First-principles data

isolated Ni adatom on Ir(111) under 1.5% biaxial compressive strain by r2SCAN+rVV10 -> nearest-neighbour distance to Ir at the saddle point for the most facile hop 2.36 angstrom, perpendicular height at the transition state for the most favourable hop, referenced to the clean surface's highest atom 1.93 angstrom, QTAIM (Bader) charge at the saddle point of the lowest-barrier hop 0.36 e, magnitude of the adatom's Hirshfeld magnetic moment (spin only) at the easiest hop's transition state 0.96 Bohr magnetons